Calculations on a neutral O vacancy in BaMnB2O5 [P21/c] with DFT (r2SCAN) yield a change of the net moment by a vacancy of 0.00 μB.

With DFT (r2SCAN), we obtain for double perovskite MoMgBa2O6 a shear modulus of 82 GPa and a Young's modulus of 204 GPa.